Computed values

MgAu2SnS4 in I-4, in the MgAg2SnS4 lattice | GGA-PBEsol | mean distance to the nearest neighbour: 2.460 Å | mean distance from the Au site to its 4 nearest neighbours: 2.482 Å
InAs in P6_3mc, in the InSb lattice | GGA-PBEsol | mean distance to the nearest neighbour: 2.814 Å | mean distance from the As site to its 4 nearest neighbours: 2.820 Å
Mo4SSe7 in P3m1, +1.6% biaxial strain in the (0001) plane, other dimensions held | PBE+D3(BJ) | mean distance to the nearest neighbour: 2.519 Å | shortest distance from Se to its first shell of neighbours: 2.535 Å | longest distance from Se to its first shell of neighbours: 2.544 Å
GaNbO2Se2, sheet | GGA-PBE | mean distance to the nearest neighbour: 2.092 Å | height between the outermost atoms: 2.783 Å | lattice constant a: 3.479 Å | lattice constant b: 6.825 Å | mean distance from the O site to its first shell of neighbours: 2.212 Å